compound & case & theory & d$_{avg}$(V–F) [Å] & mean distance from vanadium to its oxo oxygen atoms [Å] & average V–O(hydroxide) bond length [Å] & number of hydrogen bonds accepted from the solute by outer-shell water molecules & count of accepted hydrogen bonds from outer-sphere water \\
\hline
[VOF$_{2}$(OH)$_{2}$]²⁻ in aqueous solution & TBPY-5, S = 1/2 & B3LYP-D4/C-PCM with 12 explicit outer waters & 1.937 & 1.619 & 1.934 & 0.00 & 8 \\